First-principles data

According to PBE, Ga$_{2}$NAs (space group #156) has a volume of 17 Å³ per atom.
At the PBE level, Sb-site Pb (Pb$_\text{Sb}$) in NbGeSb (space group #129) (1 in 8) (remark: doubtful: it includes the strain energy of another functional's geometry) shows a ΔE$_{sub}$ of 0.9 eV.
According to MACE-MPA-0 (machine-learned potential), ordered Sn$_{0.25}$Ge$_{0.625}$Si$_{0.125}$ (space group #156) has a ΔE$_{f}$ of 0.1 eV per atom.
According to r2SCAN, AlGa$_{4}$P$_{4}$As (space group #8) (remark: doubtful) has a CBM effective mass of 0.33 m_0.